Computed values

We ran LAK with a full core hole on r2SCAN geometries on an O atom (neighbours Ga at 1.90 Å (which has 4 O), Zn at 2.06 Å (4 O), In at 2.10 Å (4 O), In at 2.29 Å (5 O); 2.2 Å from the defect) at an O vacancy (charge +2; the missing O was bonded to 2 In, 1 Ga and 1 Zn; nearest metals In at 2.1 Å, Zn at 2.3 Å, Ga at 2.5 Å, In at 2.7 Å and In at 3.4 Å) in a-InGaZnO (In:Ga:Zn = 4:2:3) (remark: such values missed their lab check; a learned potential made the glass) and found that its shift of the onset of the O K-edge absorption (relative to the same atom without the defect) is 0.18 eV and its shift of the centroid of the O K-edge absorption (relative to the same atom without the defect) is -0.03 eV. When the pre-reaction complex of the gas-phase ligand exchange Mo(CH<sub>2</sub>CHCH<sub>2</sub>)<sub>4</sub> + Al(CH<sub>3</sub>)<sub>3</sub> → Mo(CH<sub>2</sub>CHCH<sub>2</sub>)<sub>3</sub>(CH<sub>3</sub>) + Al(CH<sub>2</sub>CHCH<sub>2</sub>)(CH<sub>3</sub>)<sub>2</sub> (singlet state) is calculated with ωB97M-V//ωB97X-D3(BJ) (remark: not checked against measurements), the enthalpy at 298 K relative to the separated reactants is -35.3 kJ/mol. When the recoil ejection of Si(OH) from the surface of a-Si<sub>2</sub>N<sub>2</sub>O with 1.7 NH<sub>2</sub>/nm², 3.4 OH/nm² and 3.4 NH/nm² (21.47 eV recoil of Si(OH) as a whole along the outward surface normal, 1 Si-O and 2 Si-N bonds to the surface, Si 2.26 Å below the highest atom, 1.18 nm² cell, 0 K, single trajectory, departing fragment = kicked atoms plus any ligands still attached, minus any atoms that broke away) is calculated with r2SCAN molecular dynamics (remark: a learned potential made the glass), the rise of the departing fragment (at 5.66 fs) is 0.53 Å, the rise of the departing fragment (at 11.49 fs) is 1.02 Å, the rise of the departing fragment (at 18.41 fs) is 1.51 Å, the rise of the departing fragment (at 27.08 fs) is 2.01 Å, the rise of the departing fragment (at 37.86 fs) is 2.51 Å and the rise of the departing fragment (at 51.86 fs) is 3.03 Å. When the reaction N-Ti(C5H5)(NMe2)2* + NH3 → N-Ti(C5H5)(NH2)(NMe2)* + HNMe2 (co-reactant's ligand exchange; following N-H* + TiCp(NMe2)3 → N-Ti(C5H5)(NMe2)2* + HNMe2; the grafted Ti is bonded to one N of the surface) on NH-terminated TiN(111) with NH at every N site of the next layer (0.93 nm² supercell) is calculated with transition-state theory on r2SCAN+rVV10 (remark: this method missed its lab check on barriers; a higher saddle may lie on the way), the log10 of the rate constant of crossing the barrier in s⁻¹ (from the adsorbed state, 300 °C) is 2.2 and the log10 of the rate constant of crossing the barrier in s⁻¹ (from the adsorbed state, 400 °C) is 3.5.